Si(100)-(2×1), with one Br on each dimer atom, etch step (*Si)2(*SiBr)SiBr → the surface without it + SiBr2(g) (SiBr2 leaving, with its neighbour's Br), 1.18 nm² cell
functional: rev-vdW-DF2//r2SCAN+rVV10
remark: r2SCAN+rVV10 missed its lab check on desorption; for the first to leave a perfect terrace; other bonds change too
reaction energy including product desorption: 4.82 eV